First-principles data

## amorphous InGaZnO4, In atom (bonded to 6 O; 3.66 Å from the defect) at interstitial H (charge +1; as a hydroxyl; nearest metals Ga at 2.4 Å, In at 2.5 Å, In at 2.7 Å, In at 2.9 Å and In at 3.0 Å)
r²SCAN results
remark: such values missed their lab check, which had only other elements; a learned potential made the glass
quadrupole coupling C_Q of ¹¹⁵In: 166 MHz
field-gradient asymmetry η: 0.35

## amorphous In2O3, In atom (bonded to 4 O and 1 H; to 5 O without the defect; 1.90 Å from the defect) at interstitial H (charge -1; as H on metal; nearest metals In at 1.9 Å, In at 1.9 Å, In at 2.6 Å, In at 2.6 Å and In at 3.8 Å)
r²SCAN results
remark: such values missed their lab check, which had only other elements; a learned potential made the glass; usually not the lowest form at this charge
quadrupole coupling C_Q of ¹¹⁵In: 301 MHz
field-gradient asymmetry η: 0.71

## a-InGaZnO (In:Ga:Zn = 3:1:2), In atom (bonded to 5 O; 3.62 Å from the defect) at interstitial H (charge +1; as a hydroxyl; nearest metals In at 2.5 Å, Zn at 2.5 Å, Zn at 2.5 Å, Ga at 2.7 Å and Ga at 3.0 Å)
LAK on r2SCAN geometries results
remark: such values missed their lab check, which had only other elements; a learned potential made the glass
quadrupole coupling C_Q of ¹¹⁵In: -110 MHz

## amorphous In-Ga-Zn oxide (In:Ga:Zn = 4:1:1), In atom (bonded to 6 O; 2.84 Å from the defect) at interstitial H (charge -1; as a hydroxyl; nearest metals Zn at 2.5 Å, In at 2.8 Å, In at 2.8 Å, Ga at 3.0 Å and Ga at 3.1 Å)
r²SCAN results
remark: such values missed their lab check, which had only other elements; a learned potential made the glass; it may ionize in a larger cell; metals trap two of the electrons, and in HSE06 such forms are almost never as stable as charge +1
quadrupole coupling C_Q of ¹¹⁵In: 278 MHz
field-gradient asymmetry η: 0.72

## a-InGaZnO (In:Ga:Zn = 2:1:1), In atom (bonded to 5 O at 2.06 to 2.24 Å), quenched structure 7, no defects
r2SCAN with semicore states results
remark: such values missed their lab check, which had only other elements; a learned potential made the glass
quadrupole coupling C_Q of ¹¹⁵In: 160 MHz

## amorphous InGaO_x (In/Ga = 1/1), In atom (bonded to 5 O; 3.52 Å from the defect) at an O vacancy (charge 0; the missing O was bonded to 3 In; nearest metals In at 1.7 Å, In at 1.9 Å, In at 2.6 Å, Ga at 3.4 Å and Ga at 3.5 Å)
HSE06 on r2SCAN geometries results
remark: such values missed their lab check, which had only other elements; a learned potential made the glass
quadrupole coupling C_Q of ¹¹⁵In: 360 MHz

## amorphous InGaO_x (In/Ga = 1/2), In atom (bonded to 5 O; 2.58 Å from the defect) at interstitial H (charge +1; as a hydroxyl; nearest metals Ga at 2.5 Å, In at 2.6 Å, In at 2.6 Å, In at 2.9 Å and In at 2.9 Å)
HSE06 on r2SCAN geometries results
remark: such values missed their lab check, which had only other elements; a learned potential made the glass; includes a lasting rearrangement of the glass
quadrupole coupling C_Q of ¹¹⁵In: -358 MHz

## amorphous InGaO_x (In/Ga = 3/1), In atom (bonded to 5 O at 2.10 to 2.24 Å), quenched structure 2, no defects
HSE06 on r2SCAN geometries results
remark: such values missed their lab check, which had only other elements; a learned potential made the glass
quadrupole coupling C_Q of ¹¹⁵In: 285 MHz